DFT results

| formula | symmetry | theory | calculated smallest direct gap [eV] |
|---|---|---|---|
| ordered Sn0.25Ge0.125Si0.625 | No. 38 | DFT (PBEsol) | 0.172 |